Simulation summary

Formula  Space group  Case  Method  Remark  Result
HfPtPdCu intermetallic  I-4m2  +2.4% biaxial strain parallel to (001)  r2SCAN+SOC  -  volume 16 Å³/atom
AgRhCuSi  F-43m  on the lattice of IrRhCuSi  HSE06  -  calculated band gap 0.0 eV
ZnY2F8  C2/m  -  HSE06  -  density 4.461 g/cm³; mean distance to the nearest neighbour 2.075 Å; lattice constant a 9.435 Å; lattice constant b 7.053 Å; lattice constant c 4.644 Å; β of the conventional cell 107.8 °
MoPd3Se8  R-3  -  PBEsol  -  bulk modulus 109 GPa
YPt2Al intermetallic  P63/mmc  -  r2SCAN  -  phonon-limited resistivity at 300 K 18 μΩ cm
RhCu intermetallic  Amm2  -  HSE06  -  calculated band gap 0.0 eV
ZnCs2I3Cl  Immm  -  PET-MAD-S 1.6 (machine-learned potential)  -  formation energy -1.5 eV/atom
indium tin telluride InSn2Te3  P-3m1  -  mBEEF  -  calculated band gap 0.0 eV
wolframite InTaO4  P2/c  +0.5% uniaxial strain along [010]  r2SCAN  -  lowest optical phonon at the zone centre (negative if imaginary) 107.9 cm⁻¹; mean electronic relative permittivity 4.493; long-wavelength refractive index (mean over directions) 2.120
W2Au3Zn  P4/mmm  -  r2SCAN  -  resistivity times mean free path, ρλ (along c) 21.83 10⁻¹⁶ Ω m²
delafossite AlCuO2  R-3m  uniaxial strain ε = +1% along [0001]  PBEsol+DMFT  -  largest lasting moment of a d shell in the paramagnet 0.002 μB; largest instantaneous moment of a d shell 0.359 μB
AgAlGeSe3S  P1  -  r2SCAN  -  mean electronic relative permittivity 6.623; long-wavelength refractive index (mean over directions) 2.574
magnesium cadmium oxide MgCdO2  R3m  -  r2SCAN  -  formation energy -2.0 eV/atom
indium gallium arsenide InGa5As6  P3m1  -  PBEsol+D3  doubtful: the gap is so narrow that the bands may be crossed or inverted  calculated band gap 0.0 eV
Nb3Ru4Cu  I4/mmm  -  HISS  -  density of states within about 0.2 eV of the Fermi level 0.149 states/eV per atom
NaAgAl2S4  I-4  +2% biaxial strain in the (001) plane  N12  -  volume 21 Å³/atom